compound	space group	system	method	remark	result
TiZn2Sb	P4/mmm, #123	-	HSE06 hybrid DFT	doubtful	average Fermi velocity 5.866 10⁵ m/s
CaLu2Ru	P4/mmm, #123	-	HSE06 hybrid DFT	doubtful	average Fermi velocity 4.902 10⁵ m/s
Ti2PdAg	P4/mmm, #123	-	WC	-	average Fermi velocity 3.148 10⁵ m/s
Au2Sn	I4/mmm, #139	-	HSE06 hybrid DFT	doubtful	average Fermi velocity 12.79 10⁵ m/s
AuInSn2	P4mm	-	DFT-LDA	doubtful	average Fermi velocity 8.323 10⁵ m/s
L12 Pt3Ag	Pm-3m, #221	-	HSE06 hybrid DFT	doubtful	average Fermi velocity 4.495 10⁵ m/s
AuIn	I41/amd, #141	-	DFT (PBEsol)	doubtful	average Fermi velocity 9.906 10⁵ m/s
AgAuSn2	P4/mmm	on the lattice of AgInSn2	WC	doubtful	average Fermi velocity 8.055 10⁵ m/s
ZrAgZn2	P4/mmm, #123	-	vdW-DF-cx	doubtful	average Fermi velocity 3.320 10⁵ m/s
Zn2SbTe	P-6m2, #187	-	HSE06 hybrid DFT	doubtful	average Fermi velocity 9.347 10⁵ m/s
InCu3	P-6m2, #187	-	vdW-DF-C09	-	average Fermi velocity 9.074 10⁵ m/s
RuLiZn2	Fm-3m, #225	-	DFT (PBEsol)	doubtful	average Fermi velocity 5.112 10⁵ m/s
SnAgGe	F-43m, #216	in the SnPtGe lattice	r2SCAN meta-GGA	doubtful	average Fermi velocity 9.811 10⁵ m/s
In3Sn	Pm-3m, #221	-	DFT (PBEsol)	-	average Fermi velocity 9.820 10⁵ m/s
TaMoW2	Fm-3m	on the lattice of TaNbW2	DFT (PBEsol)	doubtful	average Fermi velocity 7.870 10⁵ m/s
MoGe	Pm-3m, #221	in the MoSi lattice	HSE06 hybrid DFT	doubtful	average Fermi velocity 5.357 10⁵ m/s
Zr2RuIn	P4/mmm	-	AM05	doubtful	average Fermi velocity 2.682 10⁵ m/s
SnCdS2	P3m1, #156	in the SnHgS2 lattice	WC	doubtful	average Fermi velocity 3.541 10⁵ m/s
CaPtAs	P-6m2	-	vdW-DF2	doubtful	average Fermi velocity 5.296 10⁵ m/s
AuInAg2	P4mm	-	r2SCAN+D3(BJ)-ATM	doubtful	average Fermi velocity 11.14 10⁵ m/s
InZn2	I4/mmm, #139	-	HSEsol	doubtful	average Fermi velocity 16.45 10⁵ m/s
iron monosilicide (FeSi)	Pm-3m, #221	(001) in-plane biaxial strain of +3%	TPSS	doubtful	average Fermi velocity 1.734 10⁵ m/s
LaTiPd2	P4/mmm	on the lattice of LaScPd2	DFT (PBEsol)	doubtful	average Fermi velocity 3.089 10⁵ m/s
RuCuGa2	P4/mmm, #123	in the RuIrGa2 lattice	DFT-LDA	doubtful	average Fermi velocity 5.306 10⁵ m/s
InYAuAg	F-43m	-	rSCAN	doubtful	average Fermi velocity 7.975 10⁵ m/s
Hf2TaN	Cmmm, #65	-	optB86b-vdW	doubtful	average Fermi velocity 4.068 10⁵ m/s
BaGeSi	P-6m2, #187	-	HSE06 hybrid DFT	doubtful	average Fermi velocity 6.512 10⁵ m/s
HfTaInAl	P4mm	-	DFT (PBEsol)	doubtful	average Fermi velocity 4.179 10⁵ m/s; c-axis unscreened plasma energy 3.726 eV; ρλ along the c-axis 23.45 10⁻¹⁶ Ω m²
HfCu2Zn	P4/mmm, #123	in the HfIr2Zn lattice	OFR2	doubtful	average Fermi velocity 3.793 10⁵ m/s
Au2PdIn	I-4m2	-	DFT (PBEsol)	doubtful	average Fermi velocity 8.541 10⁵ m/s
hcp nickel	-	-	TPSS	doubtful	average Fermi velocity 2.023 10⁵ m/s
Ba2CaAl	P4/mmm, #123	in the Sr2CaAl lattice	WC	doubtful	average Fermi velocity 2.881 10⁵ m/s